crystal & symmetry & functional & remark & formation energy [eV atom⁻¹] \\
\hline
VWO$_{4}$ & I4$_{1}$md, tetragonal & WC & doubtful: it includes the strain energy of another functional's geometry & -2.33 \\
ordered PbSe$_{0.6}$Te$_{0.4}$ & Immm, orthorhombic & HSE06 & - & -0.53 \\
TaHf$_{2}$S$_{4}$TeSe & Cm, monoclinic & r²SCAN+rVV10 & - & -1.29 \\
VNi$_{3}$ & P6$_{3}$/mmc, hexagonal & vdW-DF-cx & doubtful: it includes the strain energy of another functional's geometry & -0.27 \\